First-principles data

V-Ru compound V₃Ru₂ (P4/mmm, #123), +2% biaxial strain in the (110) plane | r²SCAN+rVV10 | density of states N(E) averaged over approximately EF ± 0.2 eV: 1.106 states/eV per atom
HfMn2As2 (I4/mmm), -0.5% biaxial strain in the (110) plane | HSE06 hybrid DFT | density of states N(E) averaged over approximately EF ± 0.2 eV: 0.432 states/eV per atom | E_strain: 0.650 meV per atom | average of the two in-plane principal stresses (tension taken as positive): -1.474 GPa
barium gallium germanide Ba₂Ga₃Ge (Imm2, #44) | DFT (PBEsol) | density of states N(E) averaged over approximately EF ± 0.2 eV: 0.593 states/eV per atom
SbSe₂ (P3̄m1, #164) | HSE06+D3(BJ) | density of states N(E) averaged over approximately EF ± 0.2 eV: 0.433 states/eV per atom | average Fermi velocity: 5.780 10⁵ m/s
sodium iron ruthenium selenide Na₂FeRuSe₆ (R3̄, #148) | TM | density of states N(E) averaged over approximately EF ± 0.2 eV: 0.695 states/eV per atom | spin polarization near the Fermi level: 10.70 % | maximum spin magnetic moment on a single atom: 2.109 μB
CsCl-type lanthanum monoantimonide | HSEsol | density of states N(E) averaged over approximately EF ± 0.2 eV: 0.463 states/eV per atom
La2Pd2Au3 (C2/m), -1.5% biaxial strain in the (010) plane | r2SCAN meta-GGA | density of states N(E) averaged over approximately EF ± 0.2 eV: 0.414 states/eV per atom | E_strain: 2.932 meV per atom | average of the two in-plane principal stresses (tension taken as positive): -1.479 GPa
Zn-Ga-Al-In compound Zn₂Ga₃AlIn₂ (Immm, #71) | r²SCAN+SOC | density of states N(E) averaged over approximately EF ± 0.2 eV: 0.316 states/eV per atom
titanium tritelluride (P4/mmm, #123), on the lattice of SnTe3 | DFT (PBEsol) | density of states N(E) averaged over approximately EF ± 0.2 eV: 1.131 states/eV per atom | spin polarization near the Fermi level: 73.41 % | maximum spin magnetic moment on a single atom: 1.565 μB
Pt-Ru compound Pt₄Ru₅ (I4/mmm, #139), on the lattice of Ag4Ru5 | DFT (PBEsol) (remark: doubtful: the k-mesh, or the interpolation on it, may be too coarse) | density of states N(E) averaged over approximately EF ± 0.2 eV: 1.216 states/eV per atom
VSiCSn (Pmm2) | r2SCAN meta-GGA | density of states N(E) averaged over approximately EF ± 0.2 eV: 0.473 states/eV per atom | spin polarization near the Fermi level: 56.50 % | maximum spin magnetic moment on a single atom: 2.535 μB
barium silver arsenide BaAg₂As₂ (I4/mmm, #139), at 2 GPa | TM | density of states N(E) averaged over approximately EF ± 0.2 eV: 0.394 states/eV per atom
manganese copper silicide Mn₂CuSi (F4̄3m, #216) | PBEsol+SOC (remark: doubtful) | density of states N(E) averaged over approximately EF ± 0.2 eV: 0.656 states/eV per atom | maximum spin magnetic moment on a single atom: 2.387 μB | highest atom-resolved orbital moment mL in absolute value: 0.011 μB
Au-Pd compound AuPd₅ (C2/m, #12), at 16 GPa | HSEsol | density of states N(E) averaged over approximately EF ± 0.2 eV: 1.104 states/eV per atom
TaFeAgO6 (P312), on the lattice of TaRuAgO6 | DFT (PBEsol) | density of states N(E) averaged over approximately EF ± 0.2 eV: 0.426 states/eV per atom | spin polarization near the Fermi level: 22.77 % | maximum spin magnetic moment on a single atom: 2.179 μB
MnInF6 (R-3m) | HSE06 hybrid DFT | density of states N(E) averaged over approximately EF ± 0.2 eV: 0.013 states/eV per atom | maximum spin magnetic moment on a single atom: 2.606 μB
Ta-Ru compound TaRu₃ (Pm3̄m, #221) | HSE06 hybrid DFT | density of states N(E) averaged over approximately EF ± 0.2 eV: 0.869 states/eV per atom | average Fermi velocity: 6.072 10⁵ m/s | G_Hill: 136.7 GPa | aggregate Young's modulus Y (VRH): 358.1 GPa | elastic tensor component C11: 422.1 GPa | elastic tensor component C12: 260.8 GPa
Nb4SiC2P (P-6m2) | DFT (PBEsol) | density of states N(E) averaged over approximately EF ± 0.2 eV: 0.362 states/eV per atom
Al-Ir-Li compound AlIrLi₂ (I4/mmm, #139) | AM05 (remark: doubtful) | density of states N(E) averaged over approximately EF ± 0.2 eV: 0.439 states/eV per atom | average Fermi velocity: 6.093 10⁵ m/s
cubic perovskite BaFeO₃ | TPSS | density of states N(E) averaged over approximately EF ± 0.2 eV: 0.231 states/eV per atom | spin polarization near the Fermi level: -15.58 % | maximum spin magnetic moment on a single atom: 2.933 μB
Sr-Zn-Cd compound Sr₂Zn₃Cd₅ (P4̄m2, #115) | DFT (PBEsol) | density of states N(E) averaged over approximately EF ± 0.2 eV: 0.540 states/eV per atom
ErPt3 (Pm-3m) | DFT (PBEsol) (remark: doubtful) | density of states N(E) averaged over approximately EF ± 0.2 eV: 1.542 states/eV per atom
tin lead silicide Sn₂Pb₇Si (Cm, #8) | DFT (PBEsol) | density of states N(E) averaged over approximately EF ± 0.2 eV: 0.227 states/eV per atom
copper manganese telluride Cu₄MnTe₄ (I4̄2m, #121) | AM05 | density of states N(E) averaged over approximately EF ± 0.2 eV: 0.454 states/eV per atom | spin polarization near the Fermi level: 32.97 % | maximum spin magnetic moment on a single atom: 3.624 μB
Ru6PtNi2 (P-3m1), at 3 GPa | HISS | density of states N(E) averaged over approximately EF ± 0.2 eV: 0.783 states/eV per atom
Ba2V2O5 (P4/mmm) | WC | density of states N(E) averaged over approximately EF ± 0.2 eV: 0.443 states/eV per atom
titanium niobium carbide TiNb₅C₃ (R3, #146) | r2SCAN meta-GGA | density of states N(E) averaged over approximately EF ± 0.2 eV: 0.557 states/eV per atom
zirconium nickel silicide ZrNi₂Si₂ (I4/mmm, #139), +2% biaxial strain in the (001) plane | r2SCAN meta-GGA | density of states N(E) averaged over approximately EF ± 0.2 eV: 0.503 states/eV per atom | E_strain: 7.920 meV per atom | average of the two in-plane principal stresses (tension taken as positive): 4.500 GPa
U-Pd-Sn compound UPdSn (P6₃/mmc, #194) | HSE06 hybrid DFT | density of states N(E) averaged over approximately EF ± 0.2 eV: 0.317 states/eV per atom | spin polarization near the Fermi level: 5.95 % | maximum spin magnetic moment on a single atom: 2.542 μB; vs lab value: UPdSn (GaGeLi type, P63mc): ordered moment = 2 μB (for U, approximate value)
Co-Sn compound Co₂Sn₃ (P3̄m1, #164) | DFT-LDA | density of states N(E) averaged over approximately EF ± 0.2 eV: 0.483 states/eV per atom
SnSSe (R3m, #160) | optB86b-vdW | density of states N(E) averaged over approximately EF ± 0.2 eV: 0.394 states/eV per atom
Ag-In compound Ag₄In₃ (I4/mmm, #139) | r2SCAN meta-GGA (remark: doubtful) | density of states N(E) averaged over approximately EF ± 0.2 eV: 0.262 states/eV per atom